First-principles data

r2SCAN predicts that TaFeSi in Pnma, No. 62 has a formation energy from the elements of -0.53 eV atom⁻¹.
r2SCAN+U gives Zn$_{4}$TiO$_{5}$ in Pmn2$_{1}$, No. 31 a formation energy from the elements of -1.93 eV atom⁻¹.
r2SCAN+U gives Cr$_{2}$VO$_{5}$ in Cc, No. 9 a formation energy from the elements of -2.38 eV atom⁻¹.
r2SCAN gives BaAl$_{2}$Ge in P2$_{1}$/m, No. 11 a formation energy from the elements of -0.41 eV atom⁻¹.
r2SCAN+U predicts that Ni2InGaO5 in P-1 has a formation energy from the elements of -1.68 eV atom⁻¹.
r2SCAN+rVV10 gives AgSbTe3 in C2 a formation energy from the elements of -0.08 eV atom⁻¹.
r2SCAN+rVV10 predicts that MgGeBi$_{2}$ in P3m1, No. 156 has a formation energy from the elements of 0.01 eV atom⁻¹.
r2SCAN gives NbMn$_{2}$AlC$_{2}$ in P6$_{3}$/mmc, No. 194 a formation energy from the elements of -0.28 eV atom⁻¹.
r2SCAN predicts that ThOs$_{4}$B$_{4}$ in P4$_{2}$/n, No. 86 has a formation energy from the elements of -0.48 eV atom⁻¹.
r2SCAN+U+rVV10 predicts that Ba$_{4}$ZnScOsMoO$_{12}$ in Pmmn, No. 59 has a formation energy from the elements of -2.74 eV atom⁻¹.
r2SCAN+rVV10 predicts that NiCF$_{6}$ in P2$_{1}$, No. 4 (spin-unpolarized) has a formation energy from the elements of -1.60 eV atom⁻¹.
r2SCAN+U gives NiPd2O5 in Cmcm a formation energy from the elements of -0.60 eV atom⁻¹.
r2SCAN predicts that TaMoC in P4/nmm has a formation energy from the elements of -0.48 eV atom⁻¹.
r2SCAN predicts that Co$_{15}$Ni$_{2}$Pd in P$\bar{3}$1m, No. 162 has a formation energy from the elements of 0.04 eV atom⁻¹.
r2SCAN+rVV10 gives Cs$_{5}$InTe$_{4}$ in P$\bar{4}$2m, No. 111 a formation energy from the elements of -0.86 eV atom⁻¹.
r2SCAN gives ordered FeGa$_{1.5}$Al$_{2.5}$ in Fmm2, No. 42 a formation energy from the elements of -0.06 eV atom⁻¹.
r2SCAN predicts that Cu$_{3}$InO$_{6}$ in C2/m, No. 12 has a formation energy from the elements of -0.79 eV atom⁻¹.
r2SCAN gives La$_{5}$In$_{3}$ in P6$_{3}$/mcm, No. 193 a formation energy from the elements of -0.48 eV atom⁻¹.
r2SCAN+U gives CdFe4V2O12 in P1 a formation energy from the elements of -1.86 eV atom⁻¹.
r2SCAN gives SrSn2Se5 in Cmcm a formation energy from the elements of -0.83 eV atom⁻¹.
r2SCAN gives Sr3Ta3Ni4 in Pbcm a formation energy from the elements of -0.12 eV atom⁻¹.
r2SCAN predicts that Ni$_{4}$Co$_{4}$RhS$_{8}$ in F$\bar{4}$3m, No. 216 has a formation energy from the elements of -0.49 eV atom⁻¹.
r2SCAN gives SrTa$_{2}$O$_{4}$ in Pbcm, No. 57 (spin-unpolarized) a formation energy from the elements of -2.87 eV atom⁻¹.
r2SCAN+rVV10 predicts that Mg$_{5}$SiP$_{2}$ in P2$_{1}$/c, No. 14 has a formation energy from the elements of -0.55 eV atom⁻¹.
r2SCAN+rVV10 gives Sc$_{4}$Se$_{5}$ in P2$_{1}$/c, No. 14 a formation energy from the elements of -1.97 eV atom⁻¹.
r2SCAN+rVV10 gives Bi$_{3}$O$_{4}$ in P222, No. 16 a formation energy from the elements of -1.17 eV atom⁻¹.
r2SCAN predicts that Ni$_{5}$FeTe$_{4}$ in Pc, No. 7 has a formation energy from the elements of 0.01 eV atom⁻¹.
r2SCAN predicts that LiCuMn3Se4 in P-42m has a formation energy from the elements of -0.84 eV atom⁻¹.
r2SCAN predicts that CaSbF in Pmmn, No. 59 (spin-unpolarized) has a formation energy from the elements of -2.39 eV atom⁻¹.
r2SCAN gives B₃CuNb₅ in Pmmn, #59 a formation energy from the elements of -0.55 eV atom⁻¹.
r2SCAN gives Ni$_{12}$Ga$_{7}$GeAs$_{4}$ in P$\bar{6}$m2, No. 187 a formation energy from the elements of -0.32 eV atom⁻¹.
r2SCAN+rVV10 predicts that TiTeF$_{8}$ in Pnma, No. 62 has a formation energy from the elements of -2.95 eV atom⁻¹.